{"formula": "Ni6WTa", "sg": "P-6m2", "xc": "EAM (force field)", "remark": "without LO-TO splitting", "highest phonon wavenumber at q = 0 (without LO–TO splitting) [cm-1]": 297}
{"formula": "Al2NP", "sg": "Cm", "xc": "GGA-PBEsol", "wavenumber of the lowest-lying optical phonon at the Brillouin zone centre (negative if imaginary) [cm-1]": 107.7}
{"formula": "ScTiCu2", "sg": "P4/mmm", "case": "-3.6% biaxial strain in the (001) plane, other dimensions held", "xc": "GGA-PBEsol", "net magnetization [μB per atom]": 0.13}
{"formula": "In6GeS", "sg": "P-6m2", "case": "under 1 GPa pressure", "xc": "LDA", "DOS near EF (about ±0.2 eV) [states/eV per atom]": 0.387}
{"formula": "Nb6CN2", "sg": "P-3m1", "case": "-2% equibiaxial strain in (0001)", "xc": "GGA-PBEsol", "atomic volume [A^3/atom]": 13.2}
{"formula": "Ge9Sn", "sg": "R3m", "xc": "PET-OMAD-S (machine-learned potential)", "atomic volume [A^3/atom]": 24.0}
{"formula": "Zr2Hf3N5", "sg": "R-3m", "case": "uniaxial strain ∥ [010]: +1.5%", "xc": "PET-OMat-S (machine-learned potential)", "atomic volume [A^3/atom]": 11.9}
{"formula": "wurtzite CdSe", "case": "under 2 GPa pressure", "xc": "r²SCAN", "electron effective mass m* [mₑ]": 0.10, "measured": "CdSe (P63mc) at ambient pressure: electron mass 0.13 m_e (at Γ)"}
{"formula": "Mo3NbC2N2", "sg": "Pm", "xc": "LDA", "remark": "without LO-TO splitting", "highest phonon wavenumber at q = 0 (without LO–TO splitting) [cm-1]": 691}
{"formula": "MoOs2Al", "sg": "Fm-3m", "xc": "GGA-PBEsol", "single-crystal elastic constant C44 [GPa]": 148.0, "VRH Poisson's ratio": 0.318, "longitudinal wave velocity of the polycrystalline aggregate [km/s]": 5.592, "transverse wave speed cT in a polycrystalline solid [km/s]": 2.889, "Debye temperature from elastic constants [K]": 398.2}
{"formula": "GaBP2", "sg": "P3m1", "case": "-0.8% equibiaxial strain in (0001)", "xc": "GGA-PBEsol", "atomic volume [A^3/atom]": 15.3}
{"formula": "ZnSn3O4", "sg": "P4mm", "case": "on the lattice of CdSn3O4", "xc": "LDA", "direction-averaged hole mass mh (harmonic mean) [mₑ]": 1.133}